With vdW-DF-cx, we obtain for Ni substituting for Rh (next to 4 Mg, 6 Rh and 4 Ti) in MgTi2Rh3 [P4/mmm] (1 in 12) a density of states N(E) averaged over approximately EF ± 0.4 eV of 0.834 states/eV per atom.

With OFR2, we obtain for a neutral Pd-site vacancy (next to 4 Al and 8 Pd) in MoPd6Al [P4/mmm, #123] (32 atoms per supercell) a density of states N(E) averaged over approximately EF ± 0.4 eV of 0.651 states/eV per atom, a near-EF spin polarization of 22.95 %, a total magnetization of the cell of 3.63 μ_B and a largest local spin magnetic moment μ_spin of 0.708 μ_B.

Calculations on CaPdPtAu4 [I-4m2, #119] with r²SCAN yield a density of states N(E) averaged over approximately EF ± 0.4 eV of 0.378 states/eV per atom, a G_VRH of 36.90 GPa, a Hill-averaged Young's modulus of 101.5 GPa, a ΔE_mix vs. I4/mmm CaPd2Au4 and I4/mmm CaPt2Au4 of -0.812 meV per atom, a Poisson's ratio (Hill) of 0.375 and a longitudinal acoustic velocity (polycrystalline average) of 3.567 km/s.

Calculations on Pt4Cu3Sn [I4/mmm, #139] with HSEsol yield a density of states N(E) averaged over approximately EF ± 0.4 eV of 0.256 states/eV per atom.

Calculations on a neutral Al antisite on the Ag site (next to 6 Ag, 1 Al and 7 Mg) in Mg5Ag6Al [C2/m, #12] (24 atoms per supercell) with HISS yield a density of states N(E) averaged over approximately EF ± 0.4 eV of 0.227 states/eV per atom.

Calculations on a neutral F-site vacancy in VF3 [Pm-3m, #221] (32 atoms per supercell) with HSE06 yield a density of states N(E) averaged over approximately EF ± 0.4 eV of 0.140 states/eV per atom, a near-EF spin polarization of 99.96 %, a total magnetization of the cell of 17 μ_B and a largest local spin magnetic moment μ_spin of 1.824 μ_B.

With LDA, we obtain for 2H-NbS2 a density of states N(E) averaged over approximately EF ± 0.4 eV of 0.699 states/eV per atom.

Calculations on a neutral Co vacancy (next to 6 Al and 6 Co) in Co2AgAl2 [R3m] (35-atom cell) with PBEsol yield a density of states N(E) averaged over approximately EF ± 0.4 eV of 0.761 states/eV per atom, a near-EF spin polarization of -32.73 %, a total magnetization of the cell of 10.56 μ_B and a largest local spin magnetic moment μ_spin of 1.197 μ_B.